Relaxed structures from a DFT study of interstitial Cu at the Te core of the 30° Shockley partial in CdTe (F-43m)

They can include metastable forms and reference structures, such as a clean host or a free molecule. Learned potentials proposed many of the starting structures, and made any amorphous part.

The defect in the dipole's cell (Cd288CuTe288, charge +2, net moment 1 μB), relaxed in r2SCAN:
577
Lattice="24.8616 -22.7179 1.0841 23.4425 22.7179 -1.3517 0 0 18.5481" pbc="T T T"
Cd 33.175 11.854 -0.654
Cd 17.094 11.774 -0.558
Te 17.129 14.631 -0.552
Te 27.881 7.086 -0.456
Cd 22.488 8.006 -0.455
Cd 30.538 8.054 -0.526
Te 22.475 10.847 -0.49
Te 30.515 10.882 -0.544
Cd 25.152 11.799 -0.486
Te 25.172 14.639 -0.456
Cd 19.822 15.56 -0.468
Cd 27.845 15.604 -0.493
Cd 27.954 4.256 -0.364
Te 19.89 18.41 -0.381
Te 27.897 18.442 -0.401
Cd 22.583 19.375 -0.354
Cd 25.527 0.469 -0.156
Te 30.861 -0.505 -0.144
Cd 17.567 0.463 -0.102
Cd 33.475 0.515 -0.141
Te 20.374 -4.27 0.122
Cd 23.036 -3.318 0.051
Cd 31.098 -3.342 0.097
Te 36.624 -4.197 0.197
Cd 36.602 -7.079 0.314
Te 17.783 -8.066 0.355
Cd 15.084 -3.388 0.407
Cd 12.414 -7.133 0.625
Cd 39.336 -3.379 0.608
Te 12.421 -4.311 0.738
Te 9.733 -8.041 0.752
Cd 7.125 -3.297 0.88
Te 39.599 -0.503 0.92
Te 47.617 -0.5 0.886
Cd 44.964 0.463 0.934
Te 7.228 -0.457 1.043
Cd 12.621 0.501 1.039
Cd 4.581 0.508 1.111
Te 4.857 3.337 1.324
Cd 7.553 4.287 1.345
Cd 39.954 4.368 1.33
Te 7.643 7.127 1.436
Te 39.929 7.171 1.416
Te 13.015 3.29 1.464
Cd 10.342 8.035 1.535
Cd 37.234 0.755 1.57
Te 37.251 3.51 1.641
Cd 34.532 8.115 1.634
Cd 13.068 11.809 1.626
Cd 15.757 4.134 1.732
Te 15.74 7.004 1.709
Te 34.528 10.928 1.654
Te 31.892 7.111 1.79
Cd 18.421 7.969 1.807
Te 18.437 10.824 1.765
Te 26.5 10.863 1.831
Cd 21.12 11.772 1.827
Cd 29.169 11.824 1.779
Te 21.158 14.62 1.85
Te 29.18 14.658 1.817
Te 21.262 3.293 1.916
Cd 31.929 4.289 1.869
Te 23.852 7.077 1.869
Cd 26.523 8.028 1.86
Cd 23.84 15.579 1.868
Cd 26.59 19.401 1.931
Te 29.3 3.292 1.963
Cd 23.933 4.242 1.958
Te 23.91 18.422 1.957
Cu 14.899 -0.71 2.192
Te 18.907 -0.509 2.209
Te 26.862 -0.491 2.181
Te 34.862 -0.499 2.189
Cd 21.55 0.472 2.159
Cd 29.514 0.467 2.165
Te 24.382 -4.259 2.379
Te 32.492 -4.256 2.431
Cd 19.047 -3.341 2.45
Cd 27.054 -3.324 2.365
Te 21.721 -19.426 2.523
Cd 24.402 -18.447 2.452
Te 24.474 -15.611 2.535
Cd 27.157 -14.656 2.504
Te 27.178 -11.815 2.523
Cd 29.861 -10.877 2.535
Te 29.851 -8.03 2.487
Cd 24.461 -7.096 2.483
Cd 32.536 -7.116 2.541
Cd 35.184 -3.365 2.479
Cd 19.177 -14.633 2.632
Te 35.239 -11.829 2.607
Cd 21.827 -10.868 2.574
Te 21.787 -8.037 2.551
Te 37.948 -8.039 2.646
Te 19.151 -11.813 2.681
Cd 16.449 -7.181 2.695
Te 16.423 -4.362 2.689
Cd 40.648 -7.149 2.848
Cd 13.772 -10.892 2.856
Te 13.765 -8.074 2.92
Te 40.704 -4.284 2.926
Cd 43.42 -3.367 3.023
Cd 8.405 -7.092 3.081
Cd 11.125 -3.321 3.072
Te 8.445 -4.262 3.18
Te 43.604 -0.519 3.237
Cd 40.99 0.511 3.245
Te 11.186 -0.485 3.26
Cd 8.558 0.52 3.351
Te 3.321 -0.477 3.454
Cd 0.657 0.475 3.483
Te 41.187 3.314 3.634
Te 8.917 3.335 3.655
Cd 38.588 8.1 3.749
Cd 11.646 4.221 3.784
Te 11.69 7.071 3.855
Te 35.899 7.206 3.942
Cd 35.854 4.409 3.973
Cd 14.392 7.974 4.013
Te 14.406 10.838 3.955
Cd 33.17 11.843 3.983
Te 17.194 3.258 4.092
Te 19.805 7.064 4.135
Cd 30.533 8.049 4.111
Te 22.476 10.847 4.147
Te 30.509 10.876 4.093
Cd 17.093 11.77 4.078
Te 17.128 14.627 4.085
Cd 27.853 15.606 4.144
Te 33.28 3.319 4.194
Cd 19.873 4.225 4.211
Te 27.875 7.082 4.18
Cd 22.488 8.005 4.182
Cd 25.153 11.8 4.151
Te 25.178 14.641 4.182
Cd 19.821 15.557 4.169
Te 27.918 18.445 4.236
Te 25.29 3.293 4.29
Cd 27.946 4.252 4.273
Te 19.889 18.407 4.255
Cd 22.583 19.369 4.281
Te 22.858 -0.486 4.505
Te 30.866 -0.504 4.499
Cd 17.599 0.475 4.522
Cd 25.515 0.467 4.49
Cd 33.48 0.515 4.499
Te 15.03 -0.679 4.641
Cd 28.407 -18.441 4.743
Te 28.421 -4.261 4.694
Cd 23.039 -3.317 4.698
Cd 31.099 -3.342 4.735
Te 25.72 -19.408 4.764
Cd 20.432 -18.443 4.85
Te 28.491 -15.601 4.82
Cd 25.833 -10.875 4.841
Te 25.809 -8.036 4.804
Cd 28.486 -7.104 4.799
Te 20.378 -4.273 4.782
Te 36.622 -4.203 4.833
Te 20.473 -15.616 4.943
Cd 23.151 -14.655 4.858
Cd 31.181 -14.66 4.85
Te 23.155 -11.821 4.891
Te 31.213 -11.812 4.856
Cd 33.907 -10.896 4.932
Te 33.914 -8.032 4.867
Cd 20.443 -7.105 4.876
Cd 36.599 -7.085 4.949
Cd 17.809 -10.894 5.014
Te 17.783 -8.073 5.026
Cd 15.095 -3.467 5.049
Te 15.123 -11.804 5.168
Cd 39.333 -3.382 5.245
Cd 12.413 -7.165 5.252
Te 12.421 -4.347 5.348
Te 9.727 -8.053 5.388
Cd 7.15 -3.302 5.519
Te 47.604 -0.505 5.513
Te 39.598 -0.506 5.556
Cd 12.589 0.449 5.573
Cd 44.953 0.464 5.565
Te 7.367 -0.465 5.732
Cd 4.691 0.491 5.773
Te 4.898 3.326 5.968
Cd 7.603 4.259 5.997
Cd 39.953 4.369 5.968
Te 13.035 3.232 6.088
Te 7.664 7.103 6.082
Te 39.928 7.171 6.055
Cd 37.235 0.756 6.209
Cd 10.378 7.978 6.208
Te 37.25 3.51 6.279
Te 15.737 7 6.344
Cd 34.531 8.114 6.271
Te 34.526 10.927 6.292
Cd 13.064 11.804 6.262
Cd 15.757 4.13 6.37
Te 31.891 7.109 6.426
Cd 18.418 7.964 6.445
Te 18.436 10.82 6.402
Cd 29.168 11.823 6.417
Cd 31.927 4.288 6.506
Te 23.849 7.073 6.505
Cd 26.52 8.024 6.497
Te 26.498 10.86 6.468
Cd 21.119 11.768 6.465
Te 21.157 14.616 6.486
Te 29.182 14.657 6.455
Cd 23.839 15.574 6.504
Te 21.246 3.291 6.554
Te 29.298 3.291 6.599
Cd 23.921 4.237 6.595
Te 23.909 18.417 6.591
Cd 26.59 19.391 6.563
Te 26.86 -0.492 6.821
Te 34.865 -0.5 6.829
Cd 21.516 0.472 6.816
Cd 29.512 0.467 6.804
Te 18.865 -0.507 6.869
Te 24.388 -4.262 7.022
Cd 27.058 -3.324 7.005
Cd 24.402 -18.448 7.086
Cd 27.152 -14.655 7.136
Te 29.851 -8.03 7.122
Cd 24.461 -7.098 7.123
Te 32.494 -4.256 7.067
Cd 35.186 -3.367 7.116
Cd 19.024 -3.34 7.094
Te 21.721 -19.427 7.159
Te 24.471 -15.613 7.17
Te 27.176 -11.815 7.158
Cd 21.826 -10.868 7.215
Cd 29.858 -10.876 7.166
Te 21.789 -8.037 7.195
Cd 32.536 -7.114 7.172
Cd 19.177 -14.635 7.272
Te 35.248 -11.873 7.253
Te 19.152 -11.817 7.327
Te 37.946 -8.046 7.282
Cd 16.434 -7.161 7.356
Te 16.399 -4.344 7.376
Cd 13.769 -10.882 7.499
Cd 40.645 -7.152 7.483
Te 13.752 -8.064 7.571
Te 40.703 -4.287 7.562
Cd 8.411 -7.097 7.721
Cd 43.418 -3.368 7.658
Cd 11.142 -3.333 7.678
Te 8.46 -4.266 7.822
Te 11.447 -0.54 7.933
Te 43.602 -0.521 7.872
Cd 40.989 0.509 7.882
Te 3.303 -0.483 8.049
Cd 0.644 0.478 8.098
Cd 8.748 0.488 8.065
Te 8.979 3.308 8.314
Te 41.187 3.313 8.27
Cd 38.586 8.103 8.387
Cd 11.745 4.07 8.484
Te 11.722 6.964 8.517
Cd 35.852 4.412 8.611
Te 35.898 7.208 8.581
Te 14.404 10.833 8.59
Cd 33.167 11.838 8.621
Te 17.152 3.263 8.747
Cd 14.387 7.97 8.651
Cd 30.531 8.046 8.748
Te 30.506 10.873 8.731
Cd 17.091 11.769 8.713
Te 17.126 14.627 8.72
Te 33.279 3.32 8.831
Te 19.799 7.047 8.771
Te 27.873 7.08 8.817
Cd 22.481 7.994 8.819
Te 22.473 10.838 8.784
Cd 25.15 11.794 8.789
Te 25.175 14.634 8.819
Cd 19.819 15.558 8.803
Cd 27.849 15.6 8.781
Te 25.286 3.292 8.924
Cd 19.847 4.201 8.853
Cd 27.944 4.25 8.909
Te 19.889 18.408 8.89
Te 27.909 18.438 8.872
Cd 22.583 19.371 8.913
Te 14.682 -0.611 9.06
Te 22.851 -0.491 9.14
Te 30.868 -0.505 9.135
Cd 17.364 0.445 9.081
Cd 25.508 0.467 9.128
Cd 33.481 0.515 9.136
Te 28.424 -4.262 9.332
Cd 23.035 -3.322 9.334
Te 25.724 -19.407 9.396
Cd 28.412 -18.443 9.367
Te 28.488 -15.602 9.448
Te 25.812 -8.037 9.442
Cd 28.489 -7.105 9.435
Te 20.373 -4.267 9.42
Cd 31.102 -3.342 9.372
Cd 20.431 -18.446 9.486
Cd 23.152 -14.657 9.494
Cd 31.174 -14.654 9.469
Te 23.157 -11.823 9.528
Te 31.212 -11.808 9.485
Cd 25.835 -10.876 9.477
Cd 33.905 -10.887 9.549
Te 33.914 -8.027 9.498
Cd 20.441 -7.098 9.516
Te 36.623 -4.203 9.47
Te 20.474 -15.619 9.581
Cd 36.601 -7.086 9.585
Cd 17.807 -10.889 9.656
Te 17.781 -8.067 9.671
Cd 14.981 -3.35 9.663
Te 15.122 -11.8 9.807
Cd 12.399 -7.144 9.905
Cd 39.334 -3.383 9.881
Te 9.721 -8.06 10.032
Te 12.353 -4.33 10.03
Te 47.607 -0.503 10.14
Cd 7.143 -3.314 10.156
Te 39.597 -0.506 10.193
Cd 44.955 0.461 10.199
Te 7.297 -0.471 10.299
Cd 4.638 0.503 10.36
Te 4.891 3.331 10.596
Cd 7.594 4.274 10.614
Cd 39.953 4.369 10.604
Te 7.658 7.117 10.698
Te 39.929 7.172 10.691
Cd 37.235 0.757 10.845
Cd 10.366 8.007 10.788
Te 13.122 3.19 10.871
Te 37.25 3.511 10.916
Cd 34.532 8.118 10.91
Te 34.528 10.931 10.931
Cd 13.068 11.805 10.899
Cd 15.771 4.211 11.047
Te 15.762 7.059 10.99
Te 18.445 10.841 11.039
Cd 31.927 4.29 11.142
Te 23.845 7.067 11.143
Te 31.892 7.112 11.063
Cd 18.449 7.991 11.083
Cd 26.517 8.02 11.134
Te 26.496 10.856 11.106
Cd 21.129 11.78 11.099
Cd 29.165 11.818 11.055
Te 21.16 14.627 11.122
Te 29.174 14.651 11.096
Cd 23.842 15.581 11.139
Te 21.239 3.29 11.19
Te 29.298 3.292 11.234
Cd 23.916 4.229 11.231
Te 23.908 18.424 11.226
Cd 26.588 19.401 11.198
Te 18.754 -0.489 11.424
Cd 13.609 0.373 11.427
Cd 21.43 0.459 11.403
Cd 29.513 0.469 11.439
Te 26.862 -0.493 11.452
Te 34.866 -0.499 11.466
Cd 27.057 -3.326 11.641
Cd 24.402 -18.449 11.718
Te 24.387 -4.262 11.658
Te 32.496 -4.255 11.704
Cd 18.998 -3.313 11.714
Te 21.722 -19.429 11.794
Te 24.473 -15.614 11.805
Cd 27.154 -14.656 11.768
Te 27.179 -11.816 11.793
Cd 29.86 -10.876 11.799
Te 21.793 -8.038 11.828
Te 29.853 -8.03 11.758
Cd 24.465 -7.097 11.759
Cd 32.538 -7.114 11.806
Cd 35.188 -3.366 11.753
Cd 19.178 -14.636 11.909
Te 35.245 -11.851 11.871
Cd 21.829 -10.868 11.851
Te 37.948 -8.043 11.919
Te 16.357 -4.289 11.947
Te 19.155 -11.817 11.963
Cd 16.417 -7.114 11.975
Cd 13.77 -10.874 12.138
Cd 40.647 -7.15 12.12
Te 13.751 -8.055 12.21
Te 40.704 -4.285 12.199
Cd 43.419 -3.368 12.294
Cd 8.4 -7.102 12.361
Cd 11.088 -3.286 12.378
Te 8.427 -4.273 12.47
Te 43.604 -0.52 12.507
Cd 40.99 0.509 12.517
Te 11.159 -0.471 12.618
Cd 8.551 0.573 12.626
Te 3.302 -0.474 12.673
Cd 0.642 0.477 12.73
Te 41.188 3.312 12.905
Te 8.94 3.371 12.945
Cd 38.589 8.105 13.023
Cd 11.693 4.238 13.085
Te 11.696 7.086 13.134
Cd 35.854 4.413 13.248
Te 35.9 7.209 13.218
Te 14.409 10.851 13.234
Cd 14.396 7.989 13.302
Cd 33.175 11.856 13.259
Te 17.213 3.298 13.387
Te 19.816 7.08 13.416
Cd 30.534 8.052 13.384
Te 22.479 10.853 13.422
Te 30.515 10.881 13.368
Cd 17.097 11.777 13.354
Cd 25.156 11.803 13.427
Te 17.129 14.634 13.359
Cd 19.822 15.561 13.442
Cd 27.847 15.608 13.419
Te 33.28 3.321 13.468
Cd 19.891 4.244 13.504
Cd 27.945 4.251 13.545
Te 27.877 7.082 13.453
Cd 22.499 8.013 13.46
Te 25.174 14.642 13.456
Te 19.888 18.411 13.528
Te 27.896 18.445 13.512
Te 25.287 3.293 13.56
Cd 22.582 19.373 13.55
Te 22.822 -0.484 13.727
Cd 25.486 0.464 13.742
Te 30.869 -0.504 13.77
Cd 17.554 0.502 13.805
Cd 33.482 0.517 13.773
Te 14.924 -0.491 13.866
Te 25.718 -19.408 14.03
Cd 28.403 -18.438 13.996
Te 20.356 -4.259 14.031
Te 28.424 -4.261 13.969
Cd 23.02 -3.312 13.96
Cd 31.102 -3.341 14.008
Cd 20.432 -18.447 14.121
Te 28.489 -15.598 14.082
Cd 23.154 -14.657 14.13
Cd 31.177 -14.652 14.098
Te 31.212 -11.805 14.119
Cd 25.838 -10.876 14.113
Te 25.815 -8.037 14.078
Te 33.915 -8.023 14.133
Cd 20.438 -7.092 14.14
Cd 28.491 -7.104 14.072
Te 36.625 -4.2 14.108
Te 20.477 -15.62 14.216
Te 23.161 -11.823 14.163
Cd 33.904 -10.884 14.179
Cd 36.602 -7.083 14.222
Cd 17.806 -10.876 14.282
Te 17.775 -8.052 14.279
Cd 15.027 -3.292 14.265
Te 15.125 -11.798 14.441
Cd 12.413 -7.11 14.543
Cd 39.337 -3.381 14.519
Te 9.736 -8.039 14.668
Te 12.401 -4.287 14.661
Cd 7.123 -3.288 14.793
Te 39.603 -0.505 14.833
Te 47.606 -0.501 14.775
Cd 44.954 0.462 14.835
Te 7.25 -0.447 14.936
Cd 12.484 0.436 15.034
Cd 4.599 0.507 15.014
Te 4.863 3.338 15.234
Cd 7.559 4.294 15.249
Cd 39.956 4.367 15.241
Te 7.644 7.135 15.343
Te 39.932 7.17 15.326
Te 13.005 3.246 15.419
Cd 10.344 8.042 15.439
Cd 37.239 0.756 15.483
Cd 34.533 8.12 15.545
Cd 13.068 11.817 15.54
Te 37.252 3.511 15.552
Te 15.735 6.995 15.627
Te 34.531 10.934 15.567
Cd 15.739 4.118 15.66
Te 31.893 7.113 15.699
Cd 18.414 7.966 15.722
Te 18.434 10.822 15.678
Te 26.502 10.864 15.743
Cd 21.118 11.77 15.738
Cd 29.171 11.826 15.691
Te 29.178 14.659 15.73
Te 21.269 3.297 15.834
Cd 31.928 4.291 15.778
Te 23.858 7.079 15.783
Cd 26.528 8.029 15.772
Te 21.154 14.619 15.761
Cd 23.835 15.577 15.778
Cd 26.576 19.398 15.839
Te 29.299 3.293 15.87
Cd 23.938 4.244 15.873
Te 23.898 18.42 15.866
Te 18.887 -0.493 16.114
Te 26.851 -0.49 16.072
Te 34.867 -0.498 16.103
Cd 21.533 0.471 16.062
Cd 29.504 0.467 16.069
Te 24.379 -4.258 16.281
Te 32.495 -4.254 16.341
Cd 27.051 -3.322 16.273
Te 21.72 -19.427 16.431
Cd 24.399 -18.446 16.354
Te 24.474 -15.612 16.442
Cd 27.156 -14.654 16.404
Te 27.18 -11.814 16.432
Cd 29.862 -10.876 16.437
Te 29.853 -8.029 16.396
Cd 24.462 -7.095 16.391
Cd 32.538 -7.112 16.443
Cd 35.187 -3.365 16.389
Cd 19.015 -3.327 16.353
Cd 19.18 -14.634 16.542
Te 35.239 -11.821 16.514
Cd 21.83 -10.865 16.484
Te 21.789 -8.034 16.455
Te 19.155 -11.815 16.588
Te 37.95 -8.033 16.558
Cd 16.431 -7.115 16.598
Te 16.372 -4.296 16.565
Cd 13.772 -10.871 16.77
Te 13.761 -8.052 16.838
Cd 40.65 -7.146 16.759
Te 40.707 -4.281 16.838
Cd 43.423 -3.365 16.934
Cd 8.402 -7.088 16.993
Cd 11.108 -3.31 17.006
Te 8.433 -4.258 17.097
Te 43.612 -0.517 17.15
Cd 40.997 0.51 17.158
Te 3.277 -0.477 17.326
Te 11.146 -0.482 17.306
Cd 8.527 0.536 17.274
Cd 0.622 0.479 17.375
Te 41.19 3.314 17.544
Te 8.897 3.349 17.574
Cd 11.625 4.239 17.689
Cd 38.589 8.099 17.656
Te 11.682 7.087 17.766
Cd 35.853 4.41 17.884
Te 35.899 7.207 17.853
Cd 14.389 7.978 17.927
Te 14.406 10.842 17.867
Te 17.198 3.257 18.012
Te 19.806 7.065 18.047
Te 33.279 3.32 18.104
Cd 19.875 4.225 18.128
Te 25.299 3.296 18.201
Te 14.969 -0.629 18.301
Te 22.873 -0.487 18.393
Cd 28.39 -18.431 18.639
Te 28.418 -4.261 18.602
Te 25.707 -19.405 18.67
Te 28.483 -15.593 18.725
Cd 31.169 -14.645 18.747
Te 25.81 -8.035 18.714
Cd 28.488 -7.104 18.709
Cd 20.434 -18.444 18.76
Cd 23.157 -14.655 18.768
Te 23.159 -11.82 18.8
Te 31.21 -11.799 18.763
Cd 25.838 -10.875 18.752
Cd 33.9 -10.873 18.828
Te 33.914 -8.014 18.775
Cd 20.445 -7.101 18.779
Te 20.477 -15.616 18.853
Cd 17.81 -10.889 18.913
Te 15.126 -11.804 19.072
